First-principles data

Si dangling bond (backed by three C) with added OH near the interface of SiO2 on the polar faces of 4H-SiC (model 3), at a depth of 0.7 Å in 4H-SiC, measured from interface 1 between its Si face (0001) and SiO$_2$ by DFT (r2SCAN) (remark: one site in one model; its depth differs with its charge; this method missed its lab check) -> d(O-H), q = 0 0.963 Å, harmonic O-H stretch wavenumber, charge state 0 3806 cm⁻¹, anharmonic O-H stretch LVM frequency, charge state 0 3638 cm⁻¹, harmonic O-D stretch wavenumber at charge state 0 2770 cm⁻¹, anharmonically corrected O-D stretch wavenumber for charge state 0 2681 cm⁻¹
P replacing one Si atom near the interface of the HfSiO$_4$/Si(001) stack after H addition, 3.2 Å below the upper HfSiO$_4$/Si(001) interface (interface 1), in the Si by DFT (r2SCAN) (remark: one site in one model; its depth differs with its charge; this method missed its lab check) -> d(O-H), q = +2 0.966 Å, harmonic O-H stretch wavenumber, charge state +2 3698 cm⁻¹, anharmonic O-H stretch LVM frequency, charge state +2 3485 cm⁻¹, harmonic O-D stretch wavenumber at charge state +2 2692 cm⁻¹, anharmonically corrected O-D stretch wavenumber for charge state +2 2580 cm⁻¹